Simulation summary

Compound & Symmetry & Case & Method & Remark & Result & observed \\
\hline
La$_3$Pt$_2$NiIn$_3$ & P31m & neutral indium self-interstitial, 27-atom supercell, elemental reference states & DFT (r2SCAN) & - & E$_f$ 2.56 eV & - \\
SnPt$_3$S$_4$Se$_4$ & P3m1 & - & HSE06+D3(BJ) & - & computed widest band gap in the vicinity of the Fermi level 0.383 eV; computed energy gap between occupied and unoccupied states 0.383 eV & - \\
Fe3Ni4Ga & I4/mmm & (100) surface, 3.5 Å film & DFT-PBEsol & - & magnetic moment 1.34 μ_B/atom & - \\
ScCoH$_3$ & Cmcm & (100) surface, film thickness 3.4 Å & PBEsol+SOC & - & E$_{surf}$ 1.56 J/m² & - \\
BaPtGaSn$_2$ & I4mm & - & DFT-PBEsol & - & bulk modulus B 70 GPa & - \\
Au$_8$Ge & I4/mmm & - & r2SCAN+SOC & doubtful & near-Fermi-level density of states (DOS, window half-width ≈ 0.2 eV) 0.311 states/eV per atom & - \\
Zr2CoGe & P21/m & - & TM & - & near-Fermi-level density of states (DOS, window half-width ≈ 0.2 eV) 0.984 states/eV per atom & - \\
TiTaCr$_4$ & F$\bar{4}$3m & substitutional hafnium impurity at the titanium site, 1 out of 4 & AM05 & doubtful: it includes the strain energy of another functional's geometry & substitution energy E$_{sub}$ 0.13 eV & - \\
ScAgSe2 & P-421m & As substituting for Se, 1 in 16 & DFT (r2SCAN) & - & unit-cell edge length a 6.614 angstrom; c lattice constant 4.006 angstrom; average distance from the dopant site to its 5 nearest neighbors 2.659 angstrom; relative variation of the volume per atom -0.096 % & - \\
Fr$_2$NaFeCl$_6$ & Fm$\bar{3}$m & neutral chlorine monovacancy, 30-atom host supercell & B3LYP & - & computed widest band gap in the vicinity of the Fermi level 0.844 eV; computed energy gap between occupied and unoccupied states 0.735 eV; net spin magnetic moment per cell 14 μB; highest spin moment of any atom 4.114 μB & - \\
Y$_6$CoBr$_{10}$ & P$\bar{1}$ & (010) surface, film thickness 8.0 Å & DFT (r2SCAN) & - & E$_{surf}$ 0.10 J/m² & - \\
MgSiO3 post-perovskite & Cmcm & Hf substituting for Mg, 1 in 12 & DFT (r2SCAN) & - & computed widest band gap in the vicinity of the Fermi level 5.110 eV; computed energy gap between occupied and unoccupied states 0.726 eV & undoped MgSiO3 (enstatite, Pbca): band gap = 8.8 eV (300 K, normal-incidence specular reflectance) \\
Ga3N2P & R3 & neutral N vacancy (site 2 of 2), 24-atom cell & r2SCAN+D3(BJ)-ATM & - & computed widest band gap in the vicinity of the Fermi level 0.752 eV; computed energy gap between occupied and unoccupied states 0.000 eV & - \\
CdInSbTe & R3m & substitutional arsenic impurity at the antimony site, 1 out of 7 & hybrid DFT (HSE06) & doubtful: it includes the strain energy of another functional's geometry & substitution energy E$_{sub}$ -0.17 eV & - \\
HfTi2C3 & I4/mmm & neutral C vacancy (next to 4 Hf and 2 Ti), 30-atom cell, from the pure elements & r2SCAN+D3(BJ)+SOC & - & E$_f$ 1.16 eV & - \\
In$_3$Ga$_3$P$_2$As$_4$ & P3m1 & substitutional silicon impurity at the indium site (next to 4 P), 1 out of 9 & DFT-PBEsol & doubtful & substitution energy E$_{sub}$ 0.63 eV & - \\
In$_2$AlAs$_2$Sb & I$\bar{4}$m2 & - & hybrid DFT (HSE06) & - & unit-cell edge length a 4.320 angstrom; c lattice constant 18.29 angstrom; mass per unit volume 5.139 g/cc; mean distance to the closest neighbouring atom 2.605 angstrom; shortest interatomic contact 2.516 angstrom & - \\
Sc3TiFe8 & R3m & neutral Fe vacancy (site 4 of 4), 36-atom cell & DFT (r2SCAN) & doubtful & average outward displacement of the defect's nearest neighbors -0.013 angstrom; largest atomic shift in the host crystal 0.081 angstrom & - \\
Sc$_4$BBi$_2$ & I4/mmm & (001) surface, film thickness 22.4 Å & DFT (r2SCAN) & - & electron work function 2.93 eV & - \\
NbCo$_4$Al$_5$ & P4/mmm & neutral niobium monovacancy, 40-atom supercell, elemental reference states & PET-OMat-S (machine-learned potential) & - & E$_f$ 1.97 eV & - \\
V$_3$S$_2$ & I4/mmm & two-dimensional crystal, layer count 1 & rVV10 & doubtful & near-Fermi-level density of states (DOS, window half-width ≈ 0.2 eV) 0.624 states/eV per atom & - \\
Hf$_3$Co$_2$Au$_3$ & P$\bar{6}$2m & (10$\bar{1}$0) surface, film thickness 6.0 Å & PBEsol+DMFT & - & largest long-lived d-shell local moment in the paramagnetic state 0.216 μB; largest instantaneous d-shell magnetic moment 1.442 μB; QP mass enhancement 1.191 & - \\
SrV$_3$O$_7$ & Pmmn & substitutional chlorine impurity at the oxygen site (2-fold site), 1 out of 28 & DFT-PBEsol & - & substitution energy E$_{sub}$ 2.44 eV & - \\
MnFeAl & P4/nmm & (100) surface, film thickness 5.6 Å & PET-OMat-S (machine-learned potential) & - & E$_{surf}$ 2.41 J/m² & - \\